First-principles data

| Formula | Space group | System | Functional | Remark | Result |
|---|---|---|---|---|---|
| gallium mononitride | - | F–F defect pair (F_i–F_i), charge -1, spin 1/2, about Cs symmetry, nucleus: Ga with 4 N at 1.92 to 1.95 Å, 4.02 Å from the atom with the most spin, mean of 2 alike | PBEsol on HSE06 geometries | - | ⁶⁹Ga quadrupolar coupling constant CQ -4.36 MHz; local spin population from Voronoi analysis 0.002 electrons |
| β-gallia | - | vacancy–vacancy defect pair (VGa–VO), charge 0, spin 1/2, on the Ga site with 4 O at a mean 1.84 Å and the O site with 3 Ga at a mean 1.91 Å, about Cs symmetry, nucleus: Ga with 4 O at 1.82 to 1.87 Å, 4.29 Å from the atom with the most spin | HSE06 hybrid DFT | - | ⁶⁹Ga quadrupolar coupling constant CQ 16.1 MHz; asymmetry parameter η 0.63; local spin population from Voronoi analysis 0.000 electrons |
| monoclinic indium gallium zinc oxide | P2/m | Si–vacancy defect pair (SiGa–VGa), Ga and Zn ordered in rows, charge -1, spin 1/2, about C1 symmetry, nucleus: Ga with 5 O at 1.85 to 2.20 Å, 1.89 Å from the atom with the most spin | HSE06 hybrid DFT | this charge is never the stable one | ⁶⁹Ga quadrupolar coupling constant CQ -14.4 MHz; asymmetry parameter η 0.15; local spin population from Voronoi analysis -0.010 electrons; PAW-sphere s spin population of the atom -0.005 electrons; atomic p spin population ρp (PAW sphere) -0.010 electrons; integrated d spin density inside the atomic PAW sphere 0.001 electrons |